A surface Ru atom (bonded to H, 6 Al and 4 Ru, and to S of the adsorbate; 0.2 Å above the adsorbate-free surface's top heavy atom) beside reacted BuSH (split into C4H9S (on Ru) and H (on Ru)) on bare RuAl(110) (coverage 1.00 per nm²) was studied in r2SCAN+rVV10 (remark: other products may be lower), where its interatomic distance between bonded Ru and H atoms equals 1.78 Å, its smallest bond length d(Ru–Al) equals 2.61 Å, its longest Ru-Al bond distance equals 2.74 Å, its length of the shortest ruthenium–ruthenium bond equals 2.95 Å, its largest bond length d(Ru–Ru) equals 3.12 Å and its substrate–adsorbate bond distance d(Ru–S) equals 2.32 Å. A surface Ru atom (bonded to H and 9 Ru, and to Si of the adsorbate; 0.1 Å above the adsorbate-free surface's top heavy atom; one of 3 alike) beside reacted SiH3(NiPr2) (split into C6H14NSi (on Ru) and 3 × H (on Ru)) on adsorbate-free Ru(0001) (surface concentration Γ = 0.99 nm⁻²) was studied in r2SCAN+rVV10 (remark: other products may be lower), where its interatomic distance between bonded Ru and H atoms equals 1.81 Å, its length of the shortest ruthenium–ruthenium bond equals 2.61 Å, its largest bond length d(Ru–Ru) equals 2.81 Å and its substrate–adsorbate bond distance d(Ru–Si) equals 2.35 Å.